crystal, symmetry, method, result
Ti2AgGa, P4/mmm, DFT-r2SCAN, N_3d(E_F) of Ti in states/(eV·Ti atom) 1.06; N_4d(E_F) of Ag in states/(eV·Ag atom) 0.086; N_4s(E_F) of Ga in states/(eV·Ga atom) 0.021; N_4p(E_F) of Ga in states/(eV·Ga atom) 0.14
HfAu8Zn2, C2/m, DFT-r2SCAN, size of the Zn NMR quadrupolar coupling C_Q 5.31 MHz; position of the highest-frequency peak in the zinc NQR spectrum 1.59 MHz
Ta2RhCu, P4mm, DFT-r2SCAN, elastic shear modulus 58.1 GPa; Young's modulus (Y) 161 GPa; ν 0.38; density 14.2 g/cm3; hydrostatic bulk modulus 226 GPa; universal anisotropic index 6.2
CeIrH3, Cmcm, DFT-r2SCAN, computed band gap E_g 0.00 eV